rev-vdW-DF2 gives Sn2Ge2SSe3 (space group Pm) (+1.2% uniaxial strain along [100]) a volume per atom of 25.0 Å3/atom.